DFT results

With r2SCAN+U, we obtain for cubic Ca1 Cr2 Cu3 O12 Sb2 in Pn-3, no. 201 a net magnetization of 0.15 Bohr magnetons per atom.

With r2SCAN+U, we obtain for KTl2PuCl6 in P21/c a net magnetization of 0.50 Bohr magnetons per atom.

Calculations on cubic Co1 Ga1 Ru1 Zr1 in F-43m, no. 216 with r²SCAN yield a net magnetization of 0.00 Bohr magnetons per atom.

With r2SCAN+rVV10, we obtain for monoclinic N4 Ra4 U1 in C2/m, no. 12 a net magnetization of 0.04 Bohr magnetons per atom.

With r2SCAN+rVV10, we obtain for monoclinic Ce1 Li1 Pb1 Se3 in P21/m, no. 11 a net magnetization of 0.00 Bohr magnetons per atom.

With r2SCAN+rVV10, we obtain for tetragonal Ni5 Sn1 Te2 in I4/mmm, no. 139 a net magnetization of 0.00 Bohr magnetons per atom.

With r²SCAN, we obtain for monoclinic O9 P3 Zn1 in Cc, no. 9 a net magnetization of 0.08 Bohr magnetons per atom.

With r2SCAN+rVV10, we obtain for triclinic Cl10 Gd6 Ir1 in P-1, no. 2 a net magnetization of 0.00 Bohr magnetons per atom.

Calculations on monoclinic Cu1 O8 P2 Te1 in P21/m, no. 11 with r²SCAN yield a net magnetization of 0.00 Bohr magnetons per atom.

With r²SCAN, we obtain for orthorhombic Co5 Ga6 Rh1 in Cmmm, no. 65 a net magnetization of 0.02 Bohr magnetons per atom.

Calculations on orthorhombic Al1 La8 Mg1 Ni2 in Imm2, no. 44 with r²SCAN yield a net magnetization of 0.08 Bohr magnetons per atom.

Calculations on rhombohedral Cr1 H6 Na3 in R-3, no. 148 with r²SCAN yield a net magnetization of 0.30 Bohr magnetons per atom.